Relaxed structures from a DFT study of a C dangling bond (backed by three Si) near the interface of SiO2 on the polar faces of 4H-SiC

They can include metastable forms and reference structures, such as a clean host or a free molecule. Learned potentials proposed many of the starting structures, and made any amorphous part.

A reaction's end (C91ClH9O63Si120), relaxed in r2SCAN:
284
Lattice="11.0972 0 0 -0.4268 11.089 0 -0.8096 0.6209 25.9901" pbc="T T T"
C 4.112 4.602 0.522
C 4.953 1.611 0.65
C 3.162 7.612 0.64
C 10.863 0.103 0.744
C 6.159 6.849 0.708
C 8.276 9.015 0.705
C 2.326 10.551 0.742
C 7.96 1.03 0.762
C 1.909 2.4 0.83
C 10.021 3.026 0.782
C 7.048 3.872 0.803
C 0.925 5.302 0.787
C 9.156 6.057 0.824
C 0.182 8.275 0.81
C 5.308 9.797 0.779
Si 2.757 5.826 1.159
Si 3.68 2.894 1.26
Si 5.757 5.112 1.313
Si 4.873 8.069 1.334
Si 1.896 8.807 1.344
Si 7.033 10.309 1.273
Si 1.465 0.635 1.373
Si 6.604 2.163 1.376
Si 0.585 3.576 1.426
Si 8.744 4.301 1.406
Si 7.844 7.316 1.373
Si 9.984 9.492 1.374
Si 4.041 11.026 1.36
Si 9.64 1.348 1.497
Si -0.249 6.588 1.464
C 2.748 5.83 3.129
C 3.631 2.888 3.183
C 5.734 5.105 3.213
C 4.875 8.063 3.221
C 1.902 8.8 3.234
C 7.032 10.304 3.197
C 4.036 11.025 3.242
C 1.473 0.666 3.256
C 9.606 1.379 3.334
C 6.595 2.144 3.258
C 0.614 3.609 3.289
C 8.739 4.346 3.278
C -0.241 6.574 3.31
C 7.87 7.317 3.252
C 9.999 9.519 3.26
Si 2.346 4.12 3.832
Si 4.447 6.332 3.829
Si 6.586 8.566 3.847
Si 6.171 0.42 3.869
Si 3.19 1.169 3.862
Si 0.211 1.887 3.929
Si 8.302 2.623 3.902
Si 5.317 3.382 3.864
Si 10.439 4.843 3.914
Si 7.44 5.589 3.869
Si 1.493 7.064 3.853
Si 9.574 7.808 3.905
Si 3.605 9.297 3.868
Si 0.618 10.021 3.882
Si 8.725 10.745 3.903
C 2.345 4.119 5.744
C 4.454 6.338 5.736
C 6.588 8.562 5.746
C 6.17 0.411 5.762
C 3.186 1.166 5.765
C 0.203 1.891 5.802
C 8.3 2.626 5.782
C 5.316 3.377 5.76
C 10.443 4.847 5.787
C 7.445 5.592 5.759
C 1.492 7.068 5.751
C 9.582 7.808 5.784
C 3.607 9.298 5.764
C 0.621 10.026 5.778
C 8.724 10.751 5.785
Si 1.484 0.663 6.411
Si 9.581 1.39 6.397
Si 6.588 2.132 6.389
Si 3.615 2.887 6.396
Si 0.642 3.624 6.392
Si 8.728 4.357 6.387
Si 5.731 5.108 6.373
Si 2.763 5.84 6.389
Si -0.217 6.577 6.383
Si 7.864 7.325 6.376
Si 4.884 8.062 6.379
Si 1.907 8.794 6.394
Si 10.011 9.531 6.409
Si 7.015 10.273 6.405
Si 4.038 11.02 6.398
C 1.481 0.668 8.3
C 9.58 1.39 8.268
C 6.584 2.125 8.271
C 3.616 2.883 8.294
C 0.646 3.626 8.269
C 8.732 4.356 8.262
C 5.729 5.111 8.255
C 2.76 5.841 8.287
C -0.211 6.582 8.258
C 7.863 7.332 8.25
C 4.888 8.063 8.274
C 1.908 8.796 8.285
C 10.013 9.536 8.292
C 7.017 10.279 8.296
C 4.037 11.019 8.294
Si 9.164 6.114 8.84
Si 7.877 0.917 8.928
Si 4.885 1.65 8.948
Si 1.912 2.4 8.934
Si 10.041 3.105 8.863
Si 6.994 3.857 8.851
Si 4.035 4.608 8.927
Si 1.054 5.346 8.921
Si 6.165 6.831 8.901
Si 3.19 7.566 8.924
Si 0.2 8.301 8.912
Si 8.299 9.046 8.915
Si 5.311 9.783 8.931
Si 2.333 10.521 8.925
Si -0.661 11.266 8.92
C 10.052 3.096 10.723
C 6.987 3.849 10.702
C 9.164 6.12 10.689
C 7.881 0.923 10.837
C 1.91 2.409 10.839
C 4.04 4.61 10.833
C 1.053 5.344 10.829
C 6.168 6.831 10.798
C 3.195 7.57 10.829
C 0.196 8.296 10.802
C 8.299 9.046 10.81
C 5.312 9.784 10.835
C 2.329 10.525 10.812
C -0.665 11.275 10.811
C 4.884 1.65 10.876
Si 8.734 4.355 11.118
Si 1.475 0.676 11.422
Si 5.773 5.093 11.404
Si -0.256 6.562 11.412
Si 7.884 7.3 11.405
Si 1.898 8.8 11.431
Si 10.016 9.544 11.412
Si 9.59 1.427 11.466
Si 6.608 2.164 11.465
Si 3.605 2.901 11.508
Si 0.605 3.622 11.466
Si 2.767 5.846 11.462
Si 4.903 8.061 11.475
Si 7.023 10.28 11.453
Si 4.024 10.998 11.489
C 8.741 4.34 12.842
C 1.481 0.678 13.279
C 5.818 5.082 13.285
C -0.283 6.536 13.314
C 7.903 7.273 13.301
C 1.88 8.798 13.305
C 10.019 9.561 13.281
C 7.023 10.281 13.34
C 9.588 1.456 13.445
C 6.622 2.178 13.399
C 0.568 3.627 13.416
C 2.787 5.863 13.364
C 4.921 8.057 13.417
C 4.023 10.982 13.409
C 3.588 2.92 13.466
Si 7.639 5.44 13.817
Si 8.358 2.881 13.901
Si 10.199 4.794 13.868
Si 4.556 6.301 13.936
Si 1.424 7.074 13.908
Si 9.598 7.818 13.867
Si 0.621 10.047 13.903
Si 8.732 10.782 13.942
Si 6.171 0.428 13.976
Si 3.168 1.148 13.973
Si 0.231 1.876 14.005
Si 5.349 3.414 13.977
Si 2.254 4.196 14.035
Si 6.663 8.529 13.977
Si 3.558 9.219 14.042
C 8.723 4.41 15.167
H 1.264 7.148 15.354
O 9.538 7.955 15.498
O 6.057 0.426 15.592
O 2.968 1.03 15.606
O 5.502 3.626 15.611
O 2.01 4.484 15.645
O 4.79 6.168 15.567
O 6.987 8.572 15.611
O 0.676 10.218 15.55
O 8.734 10.531 15.575
O 0.442 1.667 15.666
O 3.326 8.948 15.659
Si 8.484 9.02 16.142
Si 1.543 0.551 16.237
H 8.704 4.452 16.252
Si 5.183 4.918 16.537
H 10.416 1.762 17.073
Si 2.395 5.139 17.08
O 2.435 6.755 17.1
Si 3.08 8.248 17.117
Si 6.232 0.75 17.15
O 7.457 1.792 17.299
O 3.873 4.585 17.426
O 6.278 5.281 17.663
O 8.746 8.982 17.709
O 4.899 1.457 17.753
O 4.544 8.18 17.784
O 1.24 11.512 17.837
O 10.025 1.54 17.931
O 6.09 10.41 17.875
O 2.101 9.111 18.075
O 1.455 4.548 18.253
Si 8.619 2.171 18.359
O 8.742 3.794 18.487
Si 5.574 9.07 18.637
O 8.952 6.502 18.685
Si 8.377 8 18.933
Si 1.487 10.329 18.948
O 6.767 8.058 19.04
Si 4.558 2.217 19.147
O 2.991 2.597 19.244
Si 5.895 5.041 19.263
O 5.487 3.488 19.422
Si 8.72 5.09 19.46
Si 1.869 3.697 19.58
O 0.062 10.008 19.625
H 4.856 5.944 19.745
O 8.173 1.485 19.756
O 4.844 9.559 19.979
O 7.252 5.224 20.131
O 0.533 2.986 20.155
O 2.501 10.666 20.191
O 4.955 1.17 20.304
O 9.012 8.62 20.268
O 9.839 4.895 20.605
O 2.423 4.715 20.739
Si 4.06 10.767 20.687
Si 10.078 9.712 20.787
Si 8.695 1.2 21.253
Si -0.487 3.623 21.253
O 9.287 11.03 21.28
O 9.54 2.516 21.704
O 1.038 6.721 21.766
O -0.277 9.03 22.046
Si 1.71 5.276 22.083
O 7.384 0.926 22.172
O 4.554 10.665 22.231
O 0.475 4.239 22.43
Si 0.137 7.649 22.74
Si 5.676 11.525 23.05
O 9.904 6.801 23.198
O 2.741 5.467 23.305
O 5.328 1.605 23.805
O 1.063 8.015 24.012
O 8.821 4.442 24.102
O 9.59 1.922 24.249
O 4.171 3.659 24.233
O 2.793 1.439 24.292
O 5.166 5.95 24.323
O 3.884 8.057 24.281
O 6.627 8.272 24.254
O 2.42 10.065 24.349
O 8.764 10.278 24.348
O 6.228 10.689 24.307
O 0.028 11.269 24.311
Si 9.452 5.918 24.473
Si 3.751 5.142 24.557
Si 4.16 2.162 24.743
Si 5.32 7.484 24.828
Si 2.409 8.518 24.771
Si 7.328 9.651 24.838
Si 1.537 11.287 24.881
Si 9.636 11.586 24.86
Si 8.77 3.092 25.039
Cl 0.933 3.311 25.036
H 1.28 6.184 24.96
H 1.985 6.271 25.17
O 8.344 6.723 25.349
O 7.386 2.177 25.369
O -0.286 5.885 25.368
H 6.264 4.48 25.7
H -0.654 8.838 25.705
H 4.464 10.428 25.676

A reaction's end (C91ClH9O63Si120), relaxed in HSE06:
284
Lattice="11.0972 0 0 -0.4268 11.089 0 -0.8096 0.6209 25.9901" pbc="T T T"
C 4.06 4.629 0.524
C 4.949 1.635 0.696
C 0.973 5.296 0.746
C 6.157 6.859 0.723
C 3.17 7.619 0.653
C 8.275 9.028 0.722
C 10.852 0.111 0.801
C 7.97 1.044 0.756
C 1.892 2.375 0.793
C 10.02 3.048 0.815
C 7.038 3.887 0.802
C 9.188 6.064 0.828
C 0.186 8.286 0.832
C 5.309 9.815 0.807
C 2.323 10.55 0.819
Si 2.755 5.846 1.194
Si 3.633 2.894 1.263
Si 5.738 5.125 1.312
Si 7.038 10.324 1.294
Si 1.462 0.657 1.416
Si 6.607 2.175 1.384
Si 0.612 3.575 1.411
Si 8.742 4.316 1.413
Si 7.856 7.318 1.367
Si 4.879 8.083 1.353
Si 1.898 8.81 1.379
Si 9.983 9.495 1.401
Si 4.043 11.041 1.399
Si 9.637 1.363 1.526
Si -0.222 6.58 1.458
C 2.755 5.838 3.143
C 3.625 2.895 3.186
C 5.731 5.107 3.211
C 7.88 7.315 3.249
C 4.882 8.069 3.235
C 7.04 10.31 3.211
C 1.472 0.664 3.29
C 6.603 2.149 3.264
C 0.624 3.605 3.286
C 8.74 4.353 3.282
C -0.217 6.567 3.309
C 1.909 8.797 3.26
C 10.003 9.516 3.28
C 4.042 11.032 3.271
C 9.607 1.385 3.357
Si 2.346 4.122 3.84
Si 4.452 6.337 3.837
Si 6.596 8.568 3.849
Si 6.178 0.426 3.882
Si 3.19 1.175 3.878
Si 0.215 1.892 3.942
Si 8.305 2.63 3.911
Si 5.315 3.384 3.861
Si 10.45 4.84 3.909
Si 7.441 5.591 3.867
Si 1.502 7.065 3.87
Si 9.585 7.799 3.904
Si 3.612 9.302 3.885
Si 0.622 10.02 3.9
Si 8.731 10.746 3.916
C 2.349 4.121 5.747
C 4.458 6.339 5.739
C 6.595 8.562 5.746
C 6.176 0.413 5.769
C 3.19 1.169 5.775
C 0.206 1.894 5.811
C 8.303 2.629 5.786
C 5.318 3.377 5.757
C 10.448 4.845 5.784
C 7.447 5.592 5.756
C 1.499 7.068 5.761
C 9.589 7.803 5.783
C 3.613 9.299 5.775
C 0.626 10.025 5.79
C 8.729 10.75 5.793
Si 1.487 0.664 6.415
Si 9.584 1.391 6.397
Si 6.591 2.134 6.388
Si 3.619 2.889 6.397
Si 0.646 3.625 6.391
Si 8.733 4.358 6.383
Si 5.734 5.108 6.369
Si 2.768 5.84 6.393
Si -0.211 6.574 6.381
Si 7.869 7.324 6.371
Si 4.89 8.063 6.38
Si 1.913 8.793 6.4
Si 10.015 9.527 6.41
Si 7.021 10.273 6.407
Si 4.043 11.022 6.401
C 5.732 5.11 8.249
C 7.867 7.331 8.244
C 1.485 0.667 8.3
C 9.582 1.388 8.265
C 6.587 2.123 8.267
C 3.62 2.883 8.292
C 0.651 3.626 8.266
C 8.737 4.356 8.257
C 2.766 5.839 8.287
C -0.206 6.579 8.254
C 4.893 8.062 8.272
C 1.913 8.794 8.287
C 10.016 9.532 8.291
C 7.02 10.277 8.295
C 4.041 11.018 8.294
Si 6.997 3.856 8.839
Si 9.168 6.114 8.83
Si 7.88 0.915 8.921
Si 4.889 1.649 8.944
Si 1.916 2.399 8.929
Si 10.046 3.103 8.853
Si 4.04 4.606 8.922
Si 1.059 5.344 8.916
Si 6.17 6.829 8.893
Si 3.195 7.563 8.921
Si 0.204 8.298 8.907
Si 8.301 9.043 8.91
Si 5.314 9.781 8.928
Si 2.338 10.52 8.921
Si -0.658 11.264 8.914
C 10.057 3.091 10.71
C 6.989 3.845 10.686
C 9.168 6.119 10.675
C 7.884 0.919 10.827
C 1.914 2.407 10.831
C 4.044 4.607 10.825
C 1.058 5.34 10.822
C 6.172 6.828 10.786
C 3.2 7.566 10.823
C 0.2 8.292 10.793
C 8.299 9.043 10.801
C 5.315 9.782 10.829
C 2.333 10.522 10.806
C -0.663 11.272 10.801
C 4.886 1.648 10.867
Si 8.738 4.352 11.092
Si 1.477 0.673 11.407
Si 6.613 2.162 11.447
Si 5.778 5.09 11.386
Si -0.252 6.558 11.397
Si 7.887 7.296 11.39
Si 1.903 8.797 11.417
Si 10.018 9.54 11.395
Si 7.024 10.278 11.444
Si 9.592 1.423 11.454
Si 3.607 2.898 11.497
Si 0.608 3.618 11.455
Si 2.771 5.842 11.453
Si 4.909 8.057 11.464
Si 4.028 10.997 11.479
C 8.745 4.336 12.814
C 1.48 0.675 13.262
C 5.825 5.077 13.262
C -0.279 6.527 13.294
C 7.906 7.265 13.283
C 1.885 8.793 13.288
C 10.02 9.554 13.261
C 7.023 10.28 13.333
C 9.587 1.45 13.427
C 6.629 2.175 13.371
C 0.567 3.62 13.401
C 2.791 5.856 13.355
C 4.928 8.051 13.403
C 4.025 10.98 13.397
C 3.589 2.916 13.455
Si 10.2 4.788 13.842
Si 7.645 5.432 13.79
Si 9.602 7.81 13.841
Si 8.362 2.878 13.87
Si 5.357 3.408 13.946
Si 4.564 6.293 13.916
Si 1.426 7.069 13.889
Si 0.622 10.042 13.876
Si 8.735 10.773 13.926
Si 6.171 0.435 13.964
Si 3.164 1.143 13.959
Si 0.228 1.869 13.989
Si 2.251 4.189 14.021
Si 6.671 8.524 13.962
Si 3.565 9.216 14.018
C 8.727 4.402 15.131
H 1.257 7.148 15.335
O 4.815 6.147 15.543
O 9.548 7.941 15.47
O 0.67 10.208 15.517
O 6.042 0.487 15.579
O 2.949 1.025 15.589
O 5.532 3.611 15.575
O 1.983 4.47 15.632
O 7.003 8.562 15.592
O 3.352 8.957 15.636
O 8.745 10.514 15.556
O 0.423 1.651 15.65
Si 8.502 9.004 16.121
Si 1.524 0.536 16.209
H 8.711 4.442 16.216
Si 5.192 4.889 16.501
Si 2.418 5.136 17.045
O 2.511 6.738 17.015
Si 6.191 0.792 17.143
H 10.356 1.764 17.086
Si 3.071 8.251 17.078
O 7.412 1.827 17.331
O 3.875 4.524 17.364
O 6.253 5.255 17.652
O 8.784 8.95 17.684
O 4.853 1.489 17.759
O 4.486 8.263 17.838
O 6.061 10.444 17.837
O 1.216 11.464 17.809
O 9.976 1.556 17.948
O 1.968 9.022 17.971
O 1.507 4.666 18.286
Si 8.574 2.175 18.399
O 8.69 3.791 18.561
Si 5.595 9.109 18.629
O 8.924 6.475 18.712
Si 8.392 7.992 18.919
Si 1.456 10.247 18.884
O 6.781 8.076 18.973
Si 4.476 2.243 19.148
Si 5.814 5.06 19.239
O 2.896 2.621 19.281
O 5.383 3.52 19.446
Si 8.632 5.095 19.518
Si 1.828 3.797 19.616
H 4.765 5.983 19.662
O 0.067 9.995 19.656
O 8.129 1.459 19.779
O 5.001 9.608 20.029
O 2.585 10.522 20.029
O 0.416 3.176 20.085
O 7.144 5.261 20.132
O 4.854 1.193 20.305
O 9.036 8.592 20.256
O 9.668 4.905 20.732
Si 4.076 10.753 20.658
H 1.998 1.373 20.775
Si 10.075 9.692 20.816
O 2.409 4.689 20.861
Si 8.645 1.167 21.276
Si -0.573 3.647 21.29
O 9.198 10.965 21.291
O 9.518 2.466 21.715
O 1.055 6.718 21.78
Cl 1.475 1.11 21.913
O -0.27 9.016 22.082
O 7.323 0.949 22.211
Si 1.64 5.257 22.179
O 4.496 10.69 22.222
O 0.388 4.241 22.472
Si 0.189 7.649 22.78
Si 5.607 11.524 23.075
O 9.978 6.795 23.244
O 2.531 5.476 23.513
O 5.209 1.549 23.875
O 8.845 4.455 24.14
O 1.147 7.941 24.058
O 9.767 2.024 24.35
O 4.13 3.694 24.265
O 5.069 5.993 24.333
O 3.933 8.184 24.298
O 6.678 8.24 24.317
O 6.165 10.639 24.293
O 2.399 10.128 24.392
O 8.711 10.379 24.373
O 0.007 11.227 24.417
O 2.623 1.599 24.504
Si 9.599 5.873 24.506
Si 3.676 5.167 24.624
Si 4.091 2.205 24.808
Si 5.315 7.512 24.847
Si 2.442 8.568 24.796
Si 7.313 9.672 24.856
Si 9.632 11.625 24.934
Si 1.509 11.316 24.981
Si 8.807 3.116 25.082
O -0.09 5.666 25.325
O 7.455 2.139 25.37
O 8.558 6.755 25.387
H 1.002 3.002 25.69
H 6.257 4.489 25.698
H -0.637 8.864 25.728
H 4.467 10.452 25.705

A reaction's end (C91ClH9O63Si120), relaxed in HSE06:
284
Lattice="11.0972 0 0 -0.4268 11.089 0 -0.8096 0.6209 25.9901" pbc="T T T"
C 4.085 4.635 0.535
C 4.926 1.618 0.645
C 3.161 7.594 0.647
C 10.853 0.075 0.746
C 7.97 1.031 0.742
C 6.162 6.845 0.72
C 8.262 9.009 0.711
C 2.317 10.53 0.745
C 1.928 2.47 0.843
C 10.04 3.02 0.794
C 7.039 3.87 0.801
C 0.952 5.333 0.784
C 9.162 6.04 0.818
C 0.174 8.27 0.826
C 5.303 9.798 0.788
Si 2.754 5.838 1.208
Si 3.688 2.915 1.296
Si 5.751 5.12 1.318
Si 4.873 8.067 1.339
Si 7.031 10.31 1.28
Si 1.465 0.646 1.351
Si 6.599 2.156 1.357
Si 0.589 3.611 1.446
Si 8.743 4.292 1.41
Si 7.849 7.307 1.374
Si 1.89 8.797 1.353
Si 9.973 9.48 1.387
Si 4.028 11.024 1.357
Si 9.643 1.337 1.5
Si -0.248 6.585 1.474
C 1.475 0.681 3.241
C 6.595 2.14 3.246
C 3.639 2.897 3.202
C 5.734 5.105 3.217
C 2.75 5.835 3.151
C 4.875 8.063 3.224
C 1.901 8.798 3.24
C 7.032 10.305 3.199
C 4.032 11.027 3.24
C 9.608 1.377 3.336
C 0.614 3.622 3.304
C 8.738 4.341 3.282
C -0.245 6.574 3.321
C 7.872 7.314 3.253
C 9.995 9.517 3.268
Si 2.347 4.124 3.847
Si 4.45 6.335 3.839
Si 6.587 8.566 3.845
Si 6.168 0.419 3.866
Si 3.192 1.173 3.862
Si 0.211 1.894 3.926
Si 8.301 2.619 3.898
Si 5.325 3.382 3.869
Si 10.435 4.847 3.923
Si 7.441 5.587 3.869
Si 1.488 7.067 3.863
Si 9.573 7.807 3.911
Si 3.604 9.299 3.869
Si 0.618 10.028 3.874
Si 8.724 10.744 3.906
C 2.347 4.122 5.75
C 4.455 6.34 5.739
C 6.588 8.562 5.742
C 6.169 0.412 5.758
C 3.185 1.168 5.763
C 0.203 1.893 5.799
C 8.299 2.625 5.777
C 5.32 3.377 5.761
C 10.441 4.848 5.792
C 7.445 5.592 5.757
C 1.492 7.07 5.756
C 9.582 7.809 5.787
C 3.607 9.3 5.762
C 0.622 10.032 5.771
C 8.723 10.752 5.785
Si 1.484 0.666 6.407
Si 9.581 1.391 6.391
Si 6.589 2.131 6.386
Si 3.617 2.888 6.395
Si 0.641 3.625 6.39
Si 8.727 4.356 6.384
Si 5.732 5.109 6.371
Si 2.764 5.843 6.392
Si -0.217 6.579 6.383
Si 7.863 7.326 6.371
Si 4.884 8.064 6.377
Si 1.907 8.797 6.39
Si 10.011 9.533 6.404
Si 7.014 10.274 6.4
Si 4.037 11.021 6.394
C 7.862 7.333 8.244
C 1.482 0.67 8.295
C 9.58 1.39 8.261
C 6.584 2.124 8.265
C 3.616 2.884 8.29
C 0.647 3.627 8.264
C 8.731 4.355 8.258
C 5.728 5.112 8.251
C 2.761 5.842 8.286
C -0.21 6.583 8.254
C 4.887 8.065 8.269
C 1.908 8.798 8.28
C 10.014 9.537 8.286
C 7.016 10.28 8.29
C 4.036 11.02 8.289
Si 6.992 3.856 8.841
Si 9.163 6.115 8.829
Si 7.877 0.917 8.92
Si 4.885 1.65 8.944
Si 1.913 2.401 8.929
Si 10.042 3.105 8.854
Si 4.035 4.608 8.922
Si 1.054 5.346 8.916
Si 6.165 6.832 8.894
Si 3.19 7.567 8.919
Si 0.2 8.302 8.905
Si 8.299 9.047 8.906
Si 5.31 9.784 8.925
Si 2.334 10.523 8.918
Si -0.661 11.267 8.912
C 10.055 3.094 10.711
C 6.985 3.848 10.688
C 9.164 6.122 10.675
C 7.881 0.924 10.827
C 1.911 2.411 10.831
C 4.04 4.61 10.825
C 1.054 5.343 10.821
C 6.167 6.832 10.787
C 3.195 7.57 10.821
C 0.196 8.297 10.792
C 8.298 9.047 10.798
C 5.311 9.786 10.826
C 2.33 10.526 10.804
C -0.665 11.276 10.8
C 4.883 1.651 10.869
Si 8.734 4.355 11.093
Si 1.475 0.677 11.409
Si 5.774 5.094 11.389
Si -0.256 6.562 11.398
Si 7.884 7.301 11.389
Si 1.899 8.801 11.42
Si 10.016 9.544 11.396
Si 7.022 10.282 11.44
Si 9.59 1.427 11.456
Si 6.608 2.166 11.453
Si 3.604 2.902 11.501
Si 0.606 3.622 11.458
Si 2.767 5.846 11.453
Si 4.903 8.063 11.465
Si 4.025 11 11.482
C 8.742 4.34 12.815
C 1.479 0.68 13.264
C 5.821 5.083 13.267
C -0.283 6.533 13.296
C 7.903 7.27 13.282
C 1.881 8.798 13.292
C 10.019 9.56 13.263
C 7.022 10.282 13.326
C 9.586 1.455 13.428
C 6.624 2.18 13.382
C 0.566 3.627 13.407
C 2.788 5.862 13.353
C 4.921 8.059 13.403
C 4.023 10.983 13.403
C 3.586 2.924 13.46
Si 10.196 4.794 13.843
Si 7.641 5.438 13.79
Si 9.598 7.816 13.844
Si 8.359 2.883 13.873
Si 4.559 6.301 13.918
Si 1.424 7.073 13.892
Si 0.62 10.048 13.883
Si 8.732 10.777 13.925
Si 6.173 0.433 13.966
Si 3.164 1.149 13.961
Si 0.228 1.875 13.992
Si 5.351 3.418 13.959
Si 2.25 4.199 14.034
Si 6.666 8.529 13.957
Si 3.558 9.218 14.033
C 8.723 4.408 15.131
H 1.264 7.144 15.338
O 4.799 6.169 15.545
O 9.54 7.947 15.473
O 0.672 10.217 15.527
O 6.072 0.451 15.581
O 2.954 1.03 15.59
O 5.514 3.636 15.589
O 1.999 4.492 15.646
O 6.994 8.566 15.586
O 3.328 8.949 15.649
O 8.738 10.517 15.554
O 0.43 1.661 15.651
Si 8.489 9.008 16.12
Si 1.53 0.547 16.217
H 8.706 4.449 16.215
Si 5.188 4.923 16.514
Si 6.224 0.761 17.144
H 10.402 1.777 17.086
Si 2.403 5.149 17.077
O 2.444 6.763 17.077
Si 3.073 8.259 17.11
O 7.456 1.785 17.327
O 3.88 4.586 17.397
O 6.274 5.287 17.646
O 4.892 1.478 17.735
O 8.748 8.959 17.686
O 4.524 8.206 17.801
O 1.224 11.5 17.817
O 10.022 1.561 17.947
O 6.064 10.419 17.866
O 2.073 9.105 18.059
O 1.499 4.599 18.297
Si 8.613 2.171 18.386
O 8.72 3.794 18.505
Si 5.571 9.085 18.644
O 8.947 6.5 18.704
Si 8.381 8.004 18.929
Si 1.478 10.328 18.937
O 6.771 8.079 19.033
Si 4.555 2.233 19.131
Si 5.881 5.051 19.242
O 2.995 2.624 19.257
O 5.484 3.5 19.407
Si 8.699 5.091 19.477
Si 1.893 3.733 19.62
H 4.834 5.951 19.714
O 0.072 10.027 19.659
O 8.184 1.479 19.784
O 4.87 9.574 19.999
O 7.225 5.24 20.126
O 0.543 3.029 20.166
O 2.517 10.67 20.154
O 4.96 1.181 20.276
O 9.028 8.626 20.254
O 9.798 4.877 20.633
Si 4.062 10.786 20.672
O 2.454 4.704 20.82
Si 10.088 9.7 20.813
Si 8.694 1.186 21.282
Si -0.493 3.626 21.269
O 9.271 11.003 21.314
O 9.566 2.489 21.72
O 1.022 6.711 21.741
Si 1.691 5.289 22.129
O -0.261 9.001 22.062
O 7.374 0.945 22.209
O 4.525 10.717 22.223
O 0.463 4.24 22.447
Si 0.157 7.624 22.763
Si 5.645 11.548 23.068
O 9.919 6.793 23.217
O 2.605 5.557 23.44
O 5.286 1.618 23.842
O 1.128 7.885 24.033
O 8.934 4.408 24.125
O 4.026 3.657 24.21
O 2.706 1.4 24.292
O 9.691 1.88 24.268
O 3.908 8.047 24.294
O 6.624 8.235 24.276
O 8.68 10.265 24.329
O 6.155 10.655 24.303
O -0.022 10.886 24.297
O 5.12 5.911 24.354
O 2.436 10.022 24.364
Si 9.515 5.909 24.505
Si 3.677 5.15 24.605
Si 4.07 2.16 24.734
H 0.678 1.912 24.771
Si 5.318 7.446 24.844
Si 2.429 8.475 24.78
Si 7.271 9.638 24.844
Si 1.482 11.2 24.87
Si 9.646 11.484 24.851
Si 8.844 3.053 25.046
Cl 1.081 3.711 25.139
H 0.614 1.531 25.41
O 7.46 2.134 25.365
O -0.222 6.013 25.385
O 8.346 6.65 25.362
H 6.264 4.488 25.698
H -0.657 8.83 25.723
H 4.46 10.424 25.686
